Calculated properties

Calculations on Pt substituting for Si in 3C-silicon carbide (F-43m, No. 216) (ground-state structure at each charge state q) with r²SCAN (remark: the spin is unsure; not checked against measurements) yield a transition level above valence band (0/-1) of 1.42 eV, a pressure coefficient of the transition level's height above the valence band (0/-1) of 5 meV/GPa and a pressure coefficient of the transition level's depth below the conduction band (0/-1) of -8 meV/GPa.